SnGeS4 (P2/m) was studied in r2SCAN+D3(BJ) (remark: doubtful), where its hole mass (harmonic mean over directions) equals 0.794 m_e. Within WC, SnGeSTe (Cm) is found to have a hole mass (harmonic mean over directions) of 0.166 m_e. AlInScN3 (P2_1/m) was studied in DFT (PBEsol), where its hole mass (harmonic mean over directions) equals 0.639 m_e. In2Ga2SbP3 (Fmm2) was studied in DFT (PBE), where its hole mass (harmonic mean over directions) equals 0.107 m_e. Hf2ZrTiS8 (P2/m) was studied in PBE+D3(BJ), where its hole mass (harmonic mean over directions) equals 0.581 m_e. Ga3In2ScN6 (Cm) was studied in rev-vdW-DF2, where its hole mass (harmonic mean over directions) equals 0.454 m_e. GaAlInScO6 (R3) was studied in DFT (PBEsol), where its hole mass (harmonic mean over directions) equals 1.780 m_e and its energy of mixing from ScInAl2O6 and ScInGa2O6 in the R3 structure equals 6.579 meV/atom. Within DFT-LDA, CdMnCl4 (P2/m) (remark: doubtful) is found to have a hole mass (harmonic mean over directions) of 1.919 m_e. Within GLLB-SC, a sheet of 2H-SnS2 (P-3m1) (4 layers) (remark: doubtful: differences from other cells or methods may come from unequal k-meshes, smearings or other settings) is found to have a hole mass (harmonic mean over directions) of 2.116 m_e. A sheet of Sb2Te3 (R-3m) (2 layers) was studied in r2SCAN+D3(BJ), where its hole mass (harmonic mean over directions) equals 0.440 m_e. SnSiGeO6 (P1) was studied in DFT (r2SCAN), where its hole mass (harmonic mean over directions) equals 3.750 m_e, its shear modulus (Hill average) equals 20.12 GPa, its Young's modulus (Hill average) equals 50.23 GPa, its highest zone-centre vibration of the computed cell equals 1016 cm⁻¹, its energy of mixing from SnGe2O6 and SnSi2O6 in the C2 structure equals 4.214 meV/atom and its Poisson's ratio (Hill average) equals 0.248. Within WC, Sn2SiGeO8 (Pmmm) is found to have a hole mass (harmonic mean over directions) of 1.770 m_e.